Calculated properties

- monoclinic ZrO2 (P21/c), Mo on Zr's site, charge +1, spin 1/2, about C1 symmetry, nucleus: Zr with 7 O at 2.03 to 2.28 Å, 3.32 Å from the atom with the most spin: PBEsol on HSE06 geometries (remark: not checked against measurements) ⁹¹Zr quadrupole coupling constant CQ -25.2 MHz
- ordered Hf0.5Zr0.5O2 (Pc, no. 7), V_O-Si_Hf associate, polar orthorhombic phase, Hf and Zr in alternate (001) planes, charge -1, spin 1/2, on the O site with 2 Hf and 1 Zr at a mean 2.11 Å, about C1 symmetry, nucleus: Zr with 7 O at 2.09 to 2.29 Å, 3.12 Å from the atom with the most spin: PBEsol on HSE06 geometries ⁹¹Zr quadrupole coupling constant CQ 18.6 MHz, site spin magnetisation (Voronoi-cell integration) 0.103 electrons